Calculated properties

Within HSE06 hybrid DFT, the (101) surface of AmOCl (space group P4/nmm) (13.6 Å film) is found to have an ionization energy of 5.5 eV.
Within MACE-MPA-0 (machine-learned potential), Bi substituting for Te (site 2 of 7) in CdHg6Te7 (space group Cm) (1 in 21) is found to have a substitutional energy of 1.1 eV.
Within HSE06 hybrid DFT, LaMn₂SiN (space group Cmcm, #63) (remark: not the ground state) is found to have a net spin moment of 1.3 μB/atom.
Within r2SCAN meta-GGA, a Br(O) center (site 3 of 3) in Ba₃La₄O₉ (space group R3, #146) (1 in 18) is found to have a substitutional energy of 2.9 eV.
Within HSE06 hybrid DFT, a neutral Mg vacancy (13-fold site) in Mg6YAg4 (space group P-6m2) (33-atom cell, from the pure elements) (remark: doubtful: it includes the strain energy of another functional's geometry) is found to have a formation energy of 1.1 eV.
Within r2SCAN+SOC, a V(C)⁰ center (site 3 of 3) in TaNbCN (space group P3m1, #156) (48-atom cell) is found to have an electronic density of states near the Fermi level (within about 0.4 eV) of 0.365 states/eV per atom.
A S(O) center (3-fold site) in a sheet of MnTeMoO₆ (1 in 24) was studied in r2SCAN meta-GGA (remark: not the ground state; doubtful), where its electron affinity (EA) equals 4.8 eV.
RaMgSbH (space group P3m1, #156) was studied in SOGGA, where its CBM effective mass equals 0.24 m_e.